| Compound | Case | Functional | Remark | Result |
|---|---|---|---|---|
| GeSe glass | one H2O molecule, at the bottleneck of one simulation cell, centered 1.98 Å from the nearest atom of the unperturbed glass, shortest guest–host contact H···Se 2.06 Å | r²SCAN+rVV10 | not checked against measurements; a learned potential made the glass; a lower path may be missing | E$_a$ for permeation (highest transition state on the easiest route through the glass vs. the free gas) 0.61 eV; percolation barrier for diffusion through the glass, measured from the deepest site 1.10 eV; ΔZPE (permeation barrier) 0.06 eV |
| As$_2$Se$_3$ glass | one He atom, at the bottleneck of one simulation cell, centered 2.08 Å from the nearest atom of the unperturbed glass, shortest guest–host contact He···Se 2.61 Å | r²SCAN on r²SCAN+rVV10 geometries | not checked against measurements; a learned potential made the glass; a lower path may be missing | E$_a$ for permeation (highest transition state on the easiest route through the glass vs. the free gas) 0.56 eV; percolation barrier for diffusion through the glass, measured from the deepest site 0.49 eV |